Computed values

trigonal La2Pd3NiAl2 (#156) by LDA -> electronic DOS in a window of about ±0.2 eV centered on the Fermi energy 0.611 states/eV per atom
trigonal LuInW2O8 (#164), using the ScInW2O8 cell parameters by HSE06 -> mean nearest-neighbour distance 1.899 Å, avg. NN distance at the Lu site (6 neighbors) 2.190 Å
trigonal FrLi3S2 (#164) by r2SCAN -> calculated energy gap 3.0 eV
orthorhombic Ti2VSi3 (#38) by mBEEF -> atomic volume 14 Å³/atom
orthorhombic ordered ZnS0.4Se0.6 (#44), -1.2% [010] uniaxial strain by r2SCAN -> low-frequency dielectric constant 9
tetragonal KGaO2 (#122) by DD-r2SCANH -> calculated energy gap 6.5 eV
tetragonal ordered AlP0.8As0.2 (#119) by PBEsol -> directional harmonic mean hole mass ⟨1/mh*⟩⁻¹ 0.342 mₑ, Voigt–Reuss–Hill shear modulus 44.38 GPa, E_VRH 113.2 GPa, elastic stiffness c11 152.2 GPa, elastic stiffness c12 35.82 GPa
RbK2YI6 (R-3) by PBEsol -> directional harmonic mean hole mass ⟨1/mh*⟩⁻¹ 0.886 mₑ, Voigt–Reuss–Hill shear modulus 3.53 GPa, E_VRH 9.50 GPa, elastic stiffness c11 16.45 GPa, elastic stiffness c12 9.32 GPa, elastic stiffness c13 7.86 GPa
Ba6ZrO8 (Fm-3m) by PET-MAD-S 1.6+D3(BJ) (machine-learned potential) -> Tr(κL)/3 at 300 K 1.683 W m⁻¹ K⁻¹, directionally averaged lattice thermal conductivity at 300 K without isotope scattering 1.685 W m⁻¹ K⁻¹
cubic CrCu3 (#221) by r2SCAN -> ΔHf 0.1 eV atom⁻¹
Ba2Zn (I4/mmm) by PET-OMAD-S (machine-learned potential) -> atomic volume 40 Å³/atom
LiAg3TiSe3S (R3m) by PBEsol+DMFT -> calculated energy gap 1.3 eV